First-principles data

ScAl(BO3)2 (space group R-3), temperature: 300 | DFT-HSE06 | κL along c at room temperature (HSE06, phonon BTE) 18.94 W/(m·K)
NaW2N3 (space group #166) | DFT-r2SCAN | cell volume per atom 10.5 Å³/atom